Computed values

trigonal GeSi₂ in P3̄m1, #164, (0001) in-plane biaxial strain of +2.4% by GGA-PBEsol (remark: doubtful: the gap is so narrow that the bands may be crossed or inverted) -> calculated smallest direct gap 0.038 eV